DFT results

- CaMnIrGe$_2$ (I-4m2, no. 119): r²SCAN shear modulus 55.5 GPa, Young's modulus 141 GPa, Poisson ratio 0.27, density 8.02 g/cm³, hydrostatic bulk modulus 103 GPa, universal anisotropy index 0.06
- CsNaHgSe2 (Cmme): r²SCAN+rVV10 volume 32 Å³/atom
- Ba$_3$Bi$_2$Se$_6$ (C2/m, no. 12): r²SCAN+rVV10 bulk over shear modulus 2.45, longitudinal sound speed 3.30 km/s, transverse sound speed 1.70 km/s, mean sound speed 1.90 km/s, Debye temperature 177 K, minimum lattice thermal conductivity 0.36 W/(m K)
- RbCu$_2$ThCl$_8$ (P-1, no. 2): HSE06 computed band gap 0.9 eV
- Na$_2$CdPb (F-43m, no. 216): r²SCAN (remark: metallic, and in good metals electrons carry most of the heat) electronic thermal conductivity by Wiedemann Franz at 300 K 33 W/(m K), bulk over shear modulus 1.79, longitudinal sound speed 2.85 km/s, transverse sound speed 1.61 km/s, mean sound speed 1.79 km/s, Debye temperature 182 K, minimum lattice thermal conductivity 0.39 W/(m K)
- YMg$_4$Ir (Pmma, no. 51): r²SCAN field gradient Vzz (Y) 6.00 ×10²¹ V/m², field gradient's asymmetry (Y) 0.62
- MgMnTe4 (P21/c): r²SCAN+rVV10 gap slope with pressure -84.5 meV/GPa, computed gap slope with log volume 3.79 eV, computed least direct gap slope with log volume 3.22 eV, log moment slope with log volume 0.19, hydrostatic bulk modulus 44.8 GPa
- LaCuZn (C2/m, no. 12): r²SCAN nearest neighbours (Cu–Cu) 2.61 Å, nearest neighbours (Cu–Zn) 2.61 Å, nearest neighbours (La–Cu) 2.94 Å
- Ba$_2$SrGe$_{12}$O$_{27}$ (C2, no. 5): r²SCAN field gradient Vzz (Ba) 15.9 ×10²¹ V/m², field gradient's asymmetry (Ba) 0.60, quadrupole coupling size (Ba) 90.9 MHz, highest NQR line (Ba) 48.1 MHz, field gradient Vzz (Sr) 7.99 ×10²¹ V/m², field gradient's asymmetry (Sr) 0.67
- Zr$_5$TiIr$_6$ (C2/m, no. 12): r²SCAN reflectance (450 nm) 51 %, reflectance (550 nm) 51 %, reflectance (633 nm) 52 %, reflectance (650 nm) 52 %
- Li2TlAlSe4 (I-4): r²SCAN with spin–orbit coupling valence split off energy 0.38 eV, valence spin splitting 0.00 meV, conduction spin splitting 0.00 meV, conduction spin splitting coefficient α 0.08 eV Å
- CdNi4Nd (F-43m): r²SCAN volume 15 Å³/atom